Calculated properties

According to CCSD(T)//ωB97X-D3(BJ), the gas-phase dissociative ionization e⁻ + Al(vinyl)Cl → AlCl⁺ + C2H3 + 2 e⁻ (remark: not checked against measurements) has a thermochemical threshold energy at 0 K of 11.02 eV. According to PBE0-D3(BJ)//ωB97X-D3(BJ), the gas-phase dissociative electron attachment e⁻ + InMe3(SMe2) → InMe2(SMe2)⁻ (as loosely held pieces) + CH3 (remark: not checked against measurements) has a thermochemical threshold energy at 0 K of 1.74 eV. According to B2GP-PLYP-D3(BJ)//ωB97X-D3(BJ), the electron-induced heterolytic cleavage MoCl3Br → MoCl3⁺ + Br⁻ in the gas phase (remark: not checked against measurements) has a thermochemical threshold energy at 0 K of 8.58 eV. At the r²SCAN-D4//ωB97X-D3(BJ) level, the gas-phase dissociative ionization e⁻ + HfH2Cl → HfH2⁺ + Cl + 2 e⁻ (remark: not checked against measurements) shows a thermochemical threshold energy at 0 K of 12.62 eV. According to ωB97M-V//ωB97X-D3(BJ), the gas-phase ion-pair formation e⁻ + ZnCl2(PMe3) → ZnCl2⁻ + PMe3⁺ + e⁻ (remark: not checked against measurements) has a thermochemical threshold energy at 0 K of 7.70 eV. At the CCSD(T)//ωB97X-D3(BJ) level, the gas-phase reaction e + AgS → Ag⁺ + S + 2e (remark: not checked against measurements) shows a thermochemical threshold energy at 0 K of 9.78 eV. According to PBE0-D3(BJ)//ωB97X-D3(BJ), gas-phase negative ion formation via e⁻ + AlF2I → AlFI⁻ + F (remark: not checked against measurements) has a thermochemical threshold energy at 0 K of 3.95 eV. According to B2GP-PLYP-D3(BJ)//ωB97X-D3(BJ), the gas-phase dissociative electron attachment e⁻ + Zn(dmae)2 → Zn(dmae)⁻ (rearranged) + dmae (dmae: 2-dimethylaminoethoxo) (remark: not checked against measurements) has a thermochemical threshold energy at 0 K of 3.21 eV. According to B2GP-PLYP-D3(BJ)//ωB97X-D3(BJ), the formation of the SiH3⁺/Ir(CO)3⁻ ion pair in electron collisions with free Ir(SiH3)(CO)3 molecules (remark: not checked against measurements) has a thermochemical threshold energy at 0 K of 8.48 eV. At the r²SCAN-D4//ωB97X-D3(BJ) level, the gas-phase ion-pair formation e⁻ + SnCl3(OtBu) → SnCl3⁻ + OtBu⁺ (rearranged) + e⁻ (remark: not checked against measurements) shows a thermochemical threshold energy at 0 K of 4.90 eV. According to r²SCAN-D4//ωB97X-D3(BJ), the gas-phase ion-pair formation e⁻ + ClF5 → ClF4⁺ + F⁻ + e⁻ (remark: not checked against measurements) has a thermochemical threshold energy at 0 K of 9.75 eV. According to r²SCAN-D4//ωB97X-D3(BJ), the gas-phase dissociative electron attachment e⁻ + Mo(EtCp)(CO)2(NO) → Mo(EtCp)(CO)2⁻ + NO (remark: not checked against measurements) has a thermochemical threshold energy at 0 K of 2.15 eV.